Simulation summary

We ran r2SCAN+rVV10, for the best-conducting or the mean polarisation on Ca3YSe4 (Cmmm) and found that its ħω at interband Im ε = 1 (best-conducting or mean polarization) is 3.67 eV and its lowest plasmon energy for the most conductive or the average polarisation is 1.51 eV.
We ran r2SCAN+rVV10, for the best-conducting or the mean polarisation on BiInS2 (P21/m) and found that its ħω at interband Im ε = 1 (best-conducting or mean polarization) is 0.90 eV.